When BiTeBr/PtSe2 bilayer is calculated with r²SCAN+rVV10, the interface dipole is -0.002 eV.
When P3121 IrGe4(0001)/P-3m1 Hf2N2S(0001) is calculated with r²SCAN+rVV10, the interface dipole is 0.36 eV.
We ran r²SCAN+rVV10 on Cmcm YSi(001)/I-43d Sc4C3(110) and found that its interface dipole is 0.02 eV.
We ran r²SCAN+rVV10 on PdS2 on ZrSe2 and found that its interface dipole is -0.072 eV.
We ran r²SCAN+rVV10 on P-421m BaS3(100)/P63mc InN(0001)A and found that its interface dipole is -0.62 eV.
We ran r²SCAN+rVV10 on P63/mmc Sm(0001) on R-3c GaF3(0001) and found that its interface dipole is -2.81 eV.
We ran r²SCAN+rVV10 on Cmcm ZrSi2(010)/R-3m BaGeF6(10-10) and found that its interface dipole is 1.29 eV.
We ran r²SCAN+rVV10 on P42/mnm TaO2(110)/Pnma Sr3SiO(010) and found that its interface dipole is 1.40 eV.
We ran r²SCAN+rVV10 on P63/mmc ScAl3C3(0001)/Cm ScAl3N4(010) [wurtzite (11-20)] and found that its interface dipole is -0.91 eV.
We ran r²SCAN+rVV10 on Pm-3m YAg(110)/Fd-3m C(110) and found that its interface dipole is -2.13 eV.
When Cmcm InPO4(011) on Pbca HfO2(010) is calculated with r²SCAN+rVV10, the interface dipole is 0.89 eV.
When I41md NbP(001)/Fm-3m Cs2PbCl6(100) is calculated with r²SCAN+rVV10, the interface dipole is 0.32 eV.
We ran r²SCAN+rVV10 on Pn-3m Cu2O(110)/Cmc21 BaMgF4(010) and found that its interface dipole is 0.35 eV.
We ran r²SCAN+rVV10 on P4/ncc Sr3SiO5(101) on P63mc InN(0001)A and found that its interface dipole is -1.15 eV.
We ran r²SCAN+rVV10 on I-42d CdSnAs2(100)/P-4m2 CdZnTe2(001) [zincblende (100)], fit 3 and found that its interface dipole is -0.15 eV.
We ran r²SCAN+rVV10 on Cmcm ZrSi2(010) on P4/mmm Ca3BN3(110) and found that its interface dipole is 2.71 eV.